r²SCAN run on Ca4SbBr5 (C2/m) finished: theoretical band gap = 1.67 eV